Simulation summary

[r2SCAN+U+rVV10] K₃Mn₂Cl₇ (No. 139): computed direct band gap deformation potential ∂E_g,dir/∂ln V = 1.67 eV, d ln μ/d ln V of the magnetic moment μ = 0.09, bulk modulus B = 29.4 GPa